DFT results

## Co₆Pd₅Ni (Immm)
DFT (PBEsol) results
remark: doubtful: it relaxed to a cell whose proportions differ from the given one's by over 8%
theoretical bandgap: 0.00 eV

## Ni₅Si (Cmmm)
OFR2 results
theoretical bandgap: 0.00 eV

## SrCo₂SiGe (I4mm)
TM results
theoretical bandgap: 0.00 eV

## SrTl₂P₂ (P6₃/mmc)
DFT (LDA) results
theoretical bandgap: 0.00 eV

## AgAlSiTe4 (I-4), +2.4% uniaxial strain along [001]
hybrid DFT (HSE06) results
theoretical bandgap: 1.96 eV

## Co₅CuAg₆ (Cmmm)
hybrid DFT (HSE06) results
theoretical bandgap: 0.00 eV

## MnFe₂ (Cmcm)
hybrid DFT (HSE06) results
theoretical bandgap: 0.00 eV

## CoNi₄Cu₃ (Cmm2)
MVS results
theoretical bandgap: 0.00 eV

## SrCaMg4Al4N8 (P1), +1.5% biaxial strain in the (001) plane
r²SCANh results
theoretical bandgap: 3.53 eV

## Ta₅VIrSb (Pmm2)
hybrid DFT (HSE06) results
theoretical bandgap: 0.00 eV

## TaZn₃ (P6̄m2)
hybrid DFT (HSE06) results
theoretical bandgap: 0.00 eV

## Ta₇Rh₆ (R3̄m)
DFT (PBEsol) results
theoretical bandgap: 0.00 eV

## IrNi3Cu6Al2 (P3m1)
hybrid DFT (HSE06) results
theoretical bandgap: 0.00 eV

## AlPS2Se2 (P1)
evGW0@r²SCAN results
theoretical bandgap: 3.15 eV

## V₄Co₅P₅ (I4̄)
hybrid DFT (HSE06) results
theoretical bandgap: 1.67 eV

## PtCo₈ (I4/mmm)
DFT (PBEsol) results
theoretical bandgap: 0.00 eV